Simulation summary

* orthorhombic ordered Ga0.8Al0.2P in #44, -2.4% biaxial strain in the (001) plane: PET-OMat-S (machine-learned potential) E_strain 10.07 meV per atom, direction-averaged in-plane stress σip (positive for tension) -3.319 GPa
* orthorhombic ordered AlP0.25As0.5Sb0.25 in #25, +2% biaxial strain in the (001) plane: GFN1-xTB (tight binding) E_strain 4.184 meV per atom, direction-averaged in-plane stress σip (positive for tension) 1.451 GPa
* rhombohedral Ti4HfCN4 in #160, +2% uniaxial strain along [11-20], other dimensions held: PET-MAD-S 1.6 (machine-learned potential) E_strain 5.545 meV per atom, uniaxial stress (tension positive) 8.652 GPa
* monoclinic Bi3SbSeTe5 in #6, -2.4% uniaxial strain along [100]: PBE+D3(BJ) E_strain 2.841 meV per atom, uniaxial stress (tension positive) -1.158 GPa
* monoclinic ordered Mg0.5Zn0.5O in #8, +3% biaxial strain in the (001) plane: PET-OMat-S+D3(BJ) (machine-learned potential) E_strain 11.54 meV per atom, direction-averaged in-plane stress σip (positive for tension) 5.000 GPa
* trigonal HgO in #154, +1.5% uniaxial strain along [1-100], other dimensions held: MACE-MPA-0+D3(BJ) (machine-learned potential) E_strain 0.703 meV per atom, uniaxial stress (tension positive) 0.864 GPa
* LaSiGeTaO8 in I-4m2, -0.75% biaxial strain in the (100) plane: PBE E_strain 1.871 meV per atom, direction-averaged in-plane stress σip (positive for tension) -3.213 GPa
* cubic SrTiO3 in Pm-3m, +4.5% biaxial strain in the (001) plane: PBE E_strain 46.34 meV per atom, direction-averaged in-plane stress σip (positive for tension) 12.62 GPa
* In3GaSe4 in Cmmm, -1.5% uniaxial strain along [001]: MACE-MPA-0 (machine-learned potential) E_strain 0.781 meV per atom, uniaxial stress (tension positive) -0.657 GPa
* orthorhombic Fe2PtNi in #47, +3% biaxial strain in the (001) plane: EAM (force field) E_strain 16.25 meV per atom, direction-averaged in-plane stress σip (positive for tension) 7.252 GPa
* CoNiSi2 in P21, -3.6% uniaxial strain along [100], other dimensions held: PET-OMAD-S (machine-learned potential) E_strain 16.21 meV per atom, uniaxial stress (tension positive) -14.16 GPa
* alpha-WO3 in #129, -1.5% biaxial strain in the (001) plane: PBEsol E_strain 9.515 meV per atom, direction-averaged in-plane stress σip (positive for tension) -6.954 GPa
* Ba2FeTaO6 in P4/mmm, -1.2% uniaxial strain along [100]: MACE-MPA-0 (machine-learned potential) (remark: not the ground state) E_strain 1.396 meV per atom, uniaxial stress (tension positive) -2.717 GPa
* rhombohedral Sn3SSe5 in #146, +1.5% biaxial strain in the (0001) plane, other dimensions held: PET-OMAD-S+D3(BJ) (machine-learned potential) E_strain 4.634 meV per atom, direction-averaged in-plane stress σip (positive for tension) 2.110 GPa
* orthorhombic MnFeNi2 in #47, +2.25% shear strain between [001] and [010]: SevenNet-l3i5 (machine-learned potential) E_strain 2.153 meV per atom, shearing stress 2.724 GPa
* delafossite CuRhO2, -1.6% uniaxial strain along [1-100]: PET-OMAD-S (machine-learned potential) E_strain 1.044 meV per atom, uniaxial stress (tension positive) -1.824 GPa
* trigonal In3Ga2AlN6 in #156, +4.5% shear strain between [11-20] and [1-100]: PET-OMat-S (machine-learned potential) E_strain 6.493 meV per atom, shearing stress 3.336 GPa
* Ba2ZrTiO6 in P4/mmm, +1.2% shear strain between [100] and [001]: PBEsol E_strain 0.621 meV per atom, shearing stress 1.212 GPa
* Ga3B3N5As in Cm, +2.4% uniaxial strain along [100], other dimensions held: PBE E_strain 3.496 meV per atom, uniaxial stress (tension positive) 3.893 GPa
* rhombohedral ordered InP0.5Sb0.5 in #160, +0.8% biaxial strain in the (11-20) plane: PET-OMAD-S (machine-learned potential) E_strain 1.159 meV per atom, direction-averaged in-plane stress σip (positive for tension) 0.749 GPa
* CuGaCr2Se6 in R3, +0.5% uniaxial strain along [0001]: MACE-MPA-0 (machine-learned potential) E_strain 1.540 meV per atom, uniaxial stress (tension positive) -0.633 GPa
* K2SeBr6 in Fm-3m, -1% uniaxial strain along [110]: r2SCAN E_strain 0.263 meV per atom, uniaxial stress (tension positive) -0.235 GPa
* tetragonal ordered Hf0.5Zr0.5GeO4 in #82, +0.5% uniaxial strain along [110]: PET-MAD-S 1.6 (machine-learned potential) E_strain 0.257 meV per atom, uniaxial stress (tension positive) 1.522 GPa
* Cu4In3AlO8 in C2/m, +0.75% biaxial strain in the (001) plane: PBEsol E_strain 1.000 meV per atom, direction-averaged in-plane stress σip (positive for tension) 1.869 GPa
* Ga6SbAs5 in P3m1, +4.5% biaxial strain in the (11-20) plane, other dimensions held: SevenNet-l3i5 (machine-learned potential) E_strain 35.14 meV per atom, direction-averaged in-plane stress σip (positive for tension) 4.526 GPa
* defect chalcopyrite CdIn2Se4 in #82, +3.6% biaxial strain in the (100) plane, other dimensions held: PET-OMAD-S (machine-learned potential) E_strain 13.10 meV per atom, direction-averaged in-plane stress σip (positive for tension) 1.904 GPa
* trigonal ordered Ga0.875Al0.125N in #156, +2% biaxial strain in the (0001) plane: MACE-MPA-0 (machine-learned potential) E_strain 11.11 meV per atom, direction-averaged in-plane stress σip (positive for tension) 7.480 GPa
* In4NP2Sb in P-4m2, +4.5% shear strain between [001] and [100]: PET-OMat-S (machine-learned potential) E_strain 4.861 meV per atom, shearing stress 1.391 GPa
* monoclinic BaPdZnAs2 in #12, +2.4% biaxial strain in the (001) plane, other dimensions held: PET-OMAD-S (machine-learned potential) E_strain 10.11 meV per atom, direction-averaged in-plane stress σip (positive for tension) 2.949 GPa
* tetragonal LiAg3Cl2Br2 in #99, +2% uniaxial strain along [100], other dimensions held: PBE E_strain 1.236 meV per atom, uniaxial stress (tension positive) 0.950 GPa
* monoclinic In3Cu5O4 in #8, -2% biaxial strain in the (010) plane: PBEsol E_strain 3.202 meV per atom, direction-averaged in-plane stress σip (positive for tension) -1.519 GPa
* tetragonal Ga2AlN3 in #119, +4.5% shear strain between [100] and [001]: CHGNet 0.3.0 (machine-learned potential) E_strain 6.552 meV per atom, shearing stress 4.078 GPa